r²SCAN run on Pd2AuIn in P4/mmm finished: shear modulus = 56 GPa, elastic modulus (E) = 150 GPa